{"formula": "Ni6Ga2Cd", "sg": "C2/m", "xc": "HSE06 hybrid DFT", "theoretical E_g [eV]": 0.00}
{"formula": "rhombohedral lithium nitride LiN3", "sg": "R-3m", "xc": "GW (G₀W₀@r²SCAN)", "theoretical E_g [eV]": 7.22}
{"formula": "tetragonal Sr2AgBi intermetallic", "sg": "P4/mmm", "case": "P4/mmm order with 33% unlike pairs", "xc": "r2SCAN meta-GGA", "theoretical E_g [eV]": 0.00}
{"formula": "trigonal Nb2Re2S5Te3", "sg": "P3m1", "case": "-2% biaxial strain in the (0001) plane", "xc": "PBEsol+DMFT", "theoretical E_g [eV]": 0.00}
{"formula": "rhombohedral cesium potassium indium fluoride CsKIn2F6", "sg": "R3", "case": "+1.6% biaxial strain in the (10-10) plane", "xc": "HSE06 hybrid DFT", "theoretical E_g [eV]": 4.11}
{"formula": "tetragonal HfPdHg2 intermetallic", "sg": "P4/mmm", "xc": "AM05", "theoretical E_g [eV]": 0.00}
{"formula": "cubic rhodium cobalt phosphide RhCo3P", "sg": "Pm-3m", "xc": "SCAN+rVV10", "theoretical E_g [eV]": 0.00}
{"formula": "rhombohedral platinum telluride Pt3Te2", "sg": "R32", "xc": "HSEsol", "theoretical E_g [eV]": 0.00}
{"formula": "Au4Zn5", "sg": "I4/mmm", "xc": "DFT (PBEsol)", "theoretical E_g [eV]": 0.00}
{"formula": "Cs3NiO2", "sg": "P42/mnm", "xc": "mBEEF", "theoretical E_g [eV]": 1.02}
{"formula": "tetragonal Ba5AuZn4 intermetallic", "sg": "P4/mmm", "case": "+1.5% uniaxial strain along [100], other dimensions held", "xc": "HSE06 hybrid DFT", "theoretical E_g [eV]": 0.00}
{"formula": "monoclinic aluminum gallium selenide Al3GaSe6", "sg": "Cm", "case": "-1.5% biaxial strain in the (001) plane", "xc": "DFT-LDA", "theoretical E_g [eV]": 1.70}